DFT results

crystal & symmetry & case & functional & remark & base-10 logarithm of the number of vacancies per host atom needed to bind half of the iodine atoms at 100 °C & base-10 logarithm of the number of vacancies per host atom needed to bind half of the iodine atoms at 400 °C & base-10 logarithm of the number of vacancies per host atom needed to bind half of the iodine atoms at 800 °C \\
\hline
TiSi2 & No. 63 & I at a vacancy trap on the Si sublattice, minimum-energy site among the crystallographically distinct Si positions & PBEsol on rescaled r2SCAN geometries & not checked against measurements; the lowest interstitial has a host atom off its site, which may take a high barrier to reach; the small cell strains the interstitial, raising its energy; includes the vacancy's move to another kind of site & -75.4 & -41.8 & -26.2 \\